First-principles data

Task: estimate the non-spin-polarized r2SCAN+rVV10//rev-vdW-DF2 in VASP result for the reaction CH3C(O)NCH* + O* → CH3C(O)NC* + OH* on Rh(111) (remark: the same calculation in rev-vdW-DF2 missed its lab check; these minima needn't be the lowest).
Answer: forward barrier from the local minimum just before the transition state 1.200 eV and reverse barrier from the local minimum just after the transition state 1.412 eV

Task: estimate the non-spin-polarized r2SCAN+rVV10//rev-vdW-DF2 in VASP result for CH$_{2}$CNH dissociation into CH$_{2}$CN and H on TaSi$_{2}$(10$\bar{1}$2) (remark: the same calculation in rev-vdW-DF2 missed its lab check; these minima needn't be the lowest).
Answer: forward barrier from the local minimum just before the transition state 1.328 eV and reverse barrier from the local minimum just after the transition state 0.703 eV

Q: What does non-spin-polarized r2SCAN+rVV10//rev-vdW-DF2 in VASP give for the reaction Mo(NH2)(OH)* + H* → Mo(NH2)* + H2O* on β-Mo2N(001) (remark: the same calculation in rev-vdW-DF2 missed its lab check; these minima needn't be the lowest)?
A: The forward barrier from the local minimum just before the transition state is 1.429 eV and the reverse barrier from the local minimum just after the transition state is 0.572 eV.

Task: estimate the non-spin-polarized r2SCAN+rVV10//rev-vdW-DF2 result for the reaction Ta(N(CH3)2)(NH)* → Ta(NH)* + N(CH3)2* on ε-TaN(10-11) (remark: the same calculation in rev-vdW-DF2 missed its lab check; these minima needn't be the lowest).
Answer: forward barrier from the local minimum just before the transition state 0.807 eV and reverse barrier from the local minimum just after the transition state 0.336 eV

Task: estimate the non-spin-polarized r2SCAN+rVV10//rev-vdW-DF2 in VASP result for decomposition of surface-bound CH into carbon and H adatoms on Ru(10$\bar{1}$1) (remark: the same calculation in rev-vdW-DF2 missed its lab check; these minima needn't be the lowest).
Answer: forward barrier from the local minimum just before the transition state 0.878 eV and reverse barrier from the local minimum just after the transition state 0.682 eV

Task: estimate the non-spin-polarized r2SCAN+rVV10//rev-vdW-DF2 result for the loss of one Br atom from adsorbed AlHBr$_{2}$ to the Mo(110) surface, leaving AlHBr* and Br* (remark: the same calculation in rev-vdW-DF2 missed its lab check; these minima needn't be the lowest).
Answer: forward barrier from the local minimum just before the transition state 0.009 eV and reverse barrier from the local minimum just after the transition state 0.594 eV

Q: What does non-spin-polarized r2SCAN+rVV10//rev-vdW-DF2 in VASP give for the loss of one H atom from adsorbed CCHCH$_{2}$CCCH$_{2}$CH$_{2}$CHO to the Ir(211) surface, leaving CCHCH$_{2}$CCCH$_{2}$CH$_{2}$CO* and H* (remark: the same calculation in rev-vdW-DF2 missed its lab check; these minima needn't be the lowest)?
A: The forward barrier from the local minimum just before the transition state is 0.347 eV and the reverse barrier from the local minimum just after the transition state is 0.522 eV.

Q: What does non-spin-polarized r2SCAN+rVV10//rev-vdW-DF2 give for the reaction WO2I2* → WO2I* + I* on tetragonal WSi2(112) (remark: the same calculation in rev-vdW-DF2 missed its lab check; these minima needn't be the lowest)?
A: The forward barrier from the local minimum just before the transition state is 0.039 eV and the reverse barrier from the local minimum just after the transition state is 0.643 eV.

Task: estimate the non-spin-polarized r2SCAN+rVV10//rev-vdW-DF2 in VASP result for SiH$_{2}$F dissociation into SiH$_{2}$ and F on NiSi(111) (remark: the same calculation in rev-vdW-DF2 missed its lab check; these minima needn't be the lowest).
Answer: forward barrier from the local minimum just before the transition state 0.206 eV and reverse barrier from the local minimum just after the transition state 0.938 eV

Task: estimate the non-spin-polarized r2SCAN+rVV10//rev-vdW-DF2 in VASP result for the reaction cyclo[C(CH2CH3)(SiH2)CHCHCHCH]* → (EtCp)* + SiH2* on IrSi(011) (remark: the same calculation in rev-vdW-DF2 missed its lab check; these minima needn't be the lowest).
Answer: forward barrier from the local minimum just before the transition state 1.051 eV and reverse barrier from the local minimum just after the transition state 0.800 eV

Task: estimate the non-spin-polarized r2SCAN+rVV10//rev-vdW-DF2 in VASP result for SiH$_{3}$I dissociation into SiH$_{2}$I and H on ZrSi$_{2}$(021) (remark: the same calculation in rev-vdW-DF2 missed its lab check; these minima needn't be the lowest).
Answer: forward barrier from the local minimum just before the transition state 0.182 eV and reverse barrier from the local minimum just after the transition state 0.936 eV

Q: What does non-spin-polarized r2SCAN+rVV10//rev-vdW-DF2 in VASP give for the reaction SiBr3N(CH3)2* → SiBr2N(CH3)2* + Br* on C54-TiSi2(111) (remark: the same calculation in rev-vdW-DF2 missed its lab check; these minima needn't be the lowest)?
A: The forward barrier from the local minimum just before the transition state is 0.616 eV and the reverse barrier from the local minimum just after the transition state is 1.045 eV.

Task: estimate the non-spin-polarized r2SCAN+rVV10//rev-vdW-DF2 in VASP result for the reaction cyclo[CH(SiI)CHCHCHCH]* → cyclo[CH(Si)CHCHCHCH]* + I* on PtSi(011) (remark: the same calculation in rev-vdW-DF2 missed its lab check; these minima needn't be the lowest).
Answer: forward barrier from the local minimum just before the transition state 0.057 eV and reverse barrier from the local minimum just after the transition state 0.469 eV

Task: estimate the non-spin-polarized r2SCAN+rVV10//rev-vdW-DF2 in VASP result for the reaction Al(CH3)* → Al* + CH3* on Al3Sc(111) (remark: the same calculation in rev-vdW-DF2 missed its lab check; these minima needn't be the lowest).
Answer: forward barrier from the local minimum just before the transition state 1.381 eV and reverse barrier from the local minimum just after the transition state 1.002 eV

Task: estimate the non-spin-polarized r2SCAN+rVV10//rev-vdW-DF2 in VASP result for AlH(CH$_{2}$CHCH$_{2}$)(a) → AlH(a) + CH$_{2}$CHCH$_{2}$(a) at the RhAl(110) surface (remark: the same calculation in rev-vdW-DF2 missed its lab check; these minima needn't be the lowest).
Answer: forward barrier from the local minimum just before the transition state 0.777 eV and reverse barrier from the local minimum just after the transition state 0.434 eV

Task: estimate the non-spin-polarized r2SCAN+rVV10//rev-vdW-DF2 result for HCO dissociation into CH and O on IrAl(110) (remark: the same calculation in rev-vdW-DF2 missed its lab check; these minima needn't be the lowest).
Answer: forward barrier from the local minimum just before the transition state 1.104 eV and reverse barrier from the local minimum just after the transition state 0.956 eV

Q: What does non-spin-polarized r2SCAN+rVV10//rev-vdW-DF2 in VASP give for the loss of one I atom from adsorbed SiH$_{2}$I to the Cu(111) surface, leaving SiH$_{2}$* and I* (remark: the same calculation in rev-vdW-DF2 missed its lab check; these minima needn't be the lowest)?
A: The forward barrier from the local minimum just before the transition state is -0.032 eV and the reverse barrier from the local minimum just after the transition state is 0.200 eV.

Q: What does non-spin-polarized r2SCAN+rVV10//rev-vdW-DF2 in VASP give for the reaction SiHI* → SiI* + H* on CsCl-type RuSi(110) (remark: the same calculation in rev-vdW-DF2 missed its lab check; these minima needn't be the lowest)?
A: The forward barrier from the local minimum just before the transition state is 0.316 eV and the reverse barrier from the local minimum just after the transition state is 0.296 eV.

Q: What does non-spin-polarized r2SCAN+rVV10//rev-vdW-DF2 in VASP give for CH$_{3}$CCH dissociation into CH$_{3}$CC and H on NbSi$_{2}$(10$\bar{1}$2) (remark: the same calculation in rev-vdW-DF2 missed its lab check; these minima needn't be the lowest)?
A: The forward barrier from the local minimum just before the transition state is 0.956 eV and the reverse barrier from the local minimum just after the transition state is 0.492 eV.

Task: estimate the non-spin-polarized r2SCAN+rVV10//rev-vdW-DF2 in VASP result for AlH(CH$_{3}$)$_{2}$Br(a) → AlH(CH$_{3}$)Br(a) + CH$_{3}$(a) at the Al$_{3}$Ta(110) surface (remark: the same calculation in rev-vdW-DF2 missed its lab check; these minima needn't be the lowest).
Answer: forward barrier from the local minimum just before the transition state 0.059 eV and reverse barrier from the local minimum just after the transition state 0.048 eV

Q: What does non-spin-polarized r2SCAN+rVV10//rev-vdW-DF2 give for AlH$_{2}$I dissociation into AlH$_{2}$ and I on Al$_{3}$Ti(110) (remark: the same calculation in rev-vdW-DF2 missed its lab check; these minima needn't be the lowest)?
A: The forward barrier from the local minimum just before the transition state is 0.096 eV and the reverse barrier from the local minimum just after the transition state is 0.051 eV.

Task: estimate the non-spin-polarized r2SCAN+rVV10//rev-vdW-DF2 result for CH$_{3}$ dissociation into CH$_{2}$ and H on HfSi(210) (remark: the same calculation in rev-vdW-DF2 missed its lab check; these minima needn't be the lowest).
Answer: forward barrier from the local minimum just before the transition state 0.909 eV and reverse barrier from the local minimum just after the transition state 1.037 eV

Task: estimate the non-spin-polarized r2SCAN+rVV10//rev-vdW-DF2 in VASP result for the reaction CNH2* → CNH* + H* on hexagonal MoSi2(10-11) (remark: the same calculation in rev-vdW-DF2 missed its lab check; these minima needn't be the lowest).
Answer: forward barrier from the local minimum just before the transition state 1.085 eV and reverse barrier from the local minimum just after the transition state 0.118 eV

Q: What does non-spin-polarized r2SCAN+rVV10//rev-vdW-DF2 give for the reaction CH3CH2CH2C* → CH3CH2CHC* + H* on θ-CuAl2(001) (remark: the same calculation in rev-vdW-DF2 missed its lab check; these minima needn't be the lowest)?
A: The forward barrier from the local minimum just before the transition state is 1.245 eV and the reverse barrier from the local minimum just after the transition state is 0.574 eV.